formula	case	theory	remark	result
atomic O adsorbed on Ru(0001) precovered with 1.3 cod per nm²	1.59 nm² cell, cod: 1,5-cyclooctadiene	r²SCAN+rVV10//rev-vdW-DF2	the same calculation in rev-vdW-DF2 missed its lab check on clean surfaces	formation energy w.r.t. H₂O(g) + H₂(g) -0.66 eV
one added water molecule, intact or split into two hydroxyls, in amorphous In-Ga oxide (In:Ga = 2:1)	mean over void-neighbouring sites, Fermi level at the conduction band minimum, with gaseous water as reference	r2SCAN meta-GGA	a learned potential made the glass; not checked against measurements, and a related check on crystals missed; without dispersion	formation energy in the 0 charge state, as two OH -1.17 eV; formation energy, charge 0, as a whole molecule -0.58 eV
cyclo[C(CH₃)N(CH₃)SiN(CH₃)] on the Ni/Si-terminated NiSi (010) facet (axis convention b < a < c)	-	rev-vdW-DF2	this method missed its lab check	energy of formation from CH₄(g), NH₃(g), SiH₄(g) and H₂(g) 2.57 eV
Cl interstitial in amorphous In₂O₃	at a site where it relaxes in charge state -1 to a chloride ion with Cl–In bond lengths of 2.62, 2.68 and 2.88 Å, Fermi level at the CBM, relative to ½Cl₂	HSE06 hybrid DFT	a learned potential made the glass; not checked against measurements; one site in one model; a lower form exists; includes a lasting rearrangement of the glass	formation energy of the defect in the -1 charge state -0.05 eV